When LuAlO3 [R3c] (on the lattice of InAlO3) is calculated with DFT-PBE, the lowest zone-centre optic mode frequency (negative when imaginary) is 125.3 cm^-1, the mean electronic dielectric constant ε∞ is 3.878, the directionally averaged long-wavelength refractive index is 1.969 and the optical anisotropy Δn (ne − no) is -0.023. In experiments on unstrained LuAlO3 (Pnma), the refractive index is 1.94 (single crystal, at 365 nm, Ce-activated).
When S (sulfur) [P3_121] is calculated with DFT-PBE, the elastic stiffness c33 is 92.62 GPa, the elastic stiffness c44 is 0.80 GPa and the Hill-averaged Poisson ratio is 0.251. In the lab, S (amorphous, glassy) shows a Poisson's ratio of 0.379 (273 K).
When a two-dimensional structure of HfZrO4 (HZO) is calculated with HSE06@PBE, the calculated minimum vertical band gap is 6.700 eV.
We ran DFT-r2SCAN on CdMnO2 [R-3m] (+2.4% biaxial strain in the (0001) plane) (remark: doubtful) and found that its density of electronic states g(E) within roughly 0.2 eV on either side of the Fermi level is 0.060 states/eV per atom and its near-EF spin polarization is 87.94 %.
When a two-dimensional structure of Cd3GeSSe2Te is calculated with PBE+rVV10L, the density of electronic states g(E) within roughly 0.2 eV on either side of the Fermi level is 0.197 states/eV per atom.
We ran DFT-PBE on Ca2V2O5 [Pbam] (+2.4% uniaxial strain along [100]) (remark: not the ground state) and found that its total magnetic moment per atom is 0.41 μB per atom.
When PbCaZrSnO6 [F-43m] is calculated with PBE0@PBE, the calculated Eg is 5.39 eV.
We ran DFT-PBEsol on Ga6AlP2As5 [R3m] (-2% uniaxial strain along [0001]) and found that its calculated Eg is 0.73 eV.
When InScAlN3 [P3m1] is calculated with PBE0, the calculated Eg is 3.09 eV.
When Ga2AlPAs2 [P3m1] (+1% biaxial strain in the (0001) plane) is calculated with r2SCAN+D3(BJ)-ATM, the strain energy is 2.460 meV/atom and the mean biaxial stress (tension positive) is 1.788 GPa.
When Pd8PI [P-4] (+1% uniaxial strain along [110]) is calculated with DFT-PBE, the volume is 16.6 Å³ per atom.
When Ag5Ti2F13 [C2/m] is calculated with DFT-PBEsol (remark: doubtful), the hole effective mass (harmonic mean over directions) is 3.885 m_e.